Calculated properties

When monoclinic P21/c ZrO₂ co-doped with La (6.25%) and Ta (6.25%) on the cation sublattice (relaxed lattice parameters and positions (zero stress), one Zr₂₈La₂Ta₂O₆₄ SQS, no configurational averaging) is calculated with HSE06 hybrid DFT (remark: not checked against measurements), the smallest pseudocubic lattice constant is 5.182 Å, the length of the middle pseudocubic axis is 5.216 Å and the longest pseudocubic lattice parameter is 5.362 Å. When the point defect Nb_Zn in rhombohedral ZnInGaO₄ [R3m, #160] (modeled as ordered, q = +3 defects at 1E20/cm³, no phonon scattering by electrons or holes) is calculated with HSE06 (partly with r2SCAN force constants) + T-matrix and Boltzmann transport (remark: the same calculation in r2SCAN missed its lab check on dopants that give free carriers; the defect's scattering is probably a little low; the real, disordered material conducts heat much less well), the 300 K lattice thermal conductivity k⊥c is 19.9 W/(m·K) and the c-axis lattice thermal conductivity κL at 300 K is 13.7 W/(m·K). We ran PBE0-D3(BJ)//ωB97X-D3(BJ) on the gas-phase reaction Hf(CH3)2Cp2 + cyclo[CH2SiH2CH2SiH2] → Hf(CH2SiH2CH2SiH2(cyclo[CHCHCHCHCH]))(CH3)2Cp (second reactant: a molecular model of a carbosilane ring of two Si; surface modeled: a low-k organosilicate) (remark: not checked against measurements) and found that its enthalpy of reaction at 298 K is 69.3 kJ mol⁻¹. We ran HSE06 hybrid DFT on polar orthorhombic ZrO₂ (space group 29) with a cation-site Te fraction of 6.25% (no applied stress, random alloy modelled by one Zr₃₀Te₂O₆₄ SQS, single-domain, axis convention: 1 the longest axis, 3 parallel to P on the fluorite-referenced branch) (remark: not checked against measurements) and found that its piezoelectric coefficient d33 is -0.8 pm/V, its piezoelectric coefficient d31 is -4.8 pm/V, its piezoelectric coefficient d32 is -2.0 pm/V, its piezoelectric coefficient d15 is -4.0 pm/V, its piezoelectric coefficient d24 is 7.1 pm/V and its effective d33,f of a film clamped by its substrate, along c is -2.66 pm/V. When atomic F adsorbed on Mo/Si-terminated tetragonal MoSi2(110) is calculated with rev-vdW-DF2 (remark: this method missed its lab check), the adsorption energy (negative values indicate binding) is -4.95 eV and the formation energy relative to HF(g) and H₂(g) is -1.06 eV. When the reaction Mo(C6H6)2* → Mo(cyclo[CCHCHCHCHCH])(C6H6)* + H* on Mo(110) precovered with 1.7 C6H6 per nm² (surface cell area 1.75 nm²) is calculated with harmonic transition-state theory on optB88-vdW//rev-vdW-DF2 (remark: the same calculation in rev-vdW-DF2 missed its lab check on clean surfaces' barriers; may be too fast, as any rise to the separated fragments isn't counted), the log10(kf/s⁻¹) at 200 °C is 6.6, the log10(kf/s⁻¹) at 300 °C is 7.7 and the log10(kf/s⁻¹) at 400 °C is 8.5. When the reaction 2 NH2* → NH3* + NH* on N-terminated ε-TaN(10-11) is calculated with rev-vdW-DF2 (remark: this method missed its lab check), the Ea relative to separately adsorbed reactants is 1.31 eV. We ran HSE06 on r2SCAN+rVV10 geometries on a freestanding (0001)-oriented film of wurtzite GaN (P63mc, 2 cation layers thick) (bare, faces named by its polarization as cut) (remark: not checked against measurements; the film left that phase as it relaxed, and what it became depends on the search; the k-mesh can miss a band edge) and found that its ionization energy at the positive polar face is 6.17 eV, its VBM depth below the vacuum level of the negative polar face is 6.17 eV, its electron affinity χ of the positively poled surface is 2.33 eV, its electron affinity of the negative polar surface is 2.33 eV and its calculated bandgap energy (counting any surface states) is 3.9 eV.